Crystal	Symmetry	Method	Result
VPN3	#38	r2SCAN	number of 3d electrons per vanadium atom in filled states 3.2; vanadium 3d band centre (filled states only, Fermi level at zero) -3.97 eV; number of 3p electrons per phosphorus atom in filled states 1.2; phosphorus 3p band centre (filled states only, Fermi level at zero) -7.68 eV; number of 2p electrons per nitrogen atom in filled states 4.2; nitrogen 2p band centre (filled states only, Fermi level at zero) -5.15 eV
CsTlB2Cl8	#148	r2SCAN+rVV10	ab-plane hole mass 3.6 mₑ; effective mass of holes in the c direction 21 mₑ
Cs2Np2Se5 (cesium neptunium selenide)	#64	r2SCAN+rVV10	mean atomic volume 31 Å³/atom
RbGaP4O12	C2/m	r2SCAN	effective hole mass along a direction tilted 10° from the c axis 5.3 mₑ; mh at 10° to the (100) plane normal 17 mₑ; b-axis hole effective mass 30 mₑ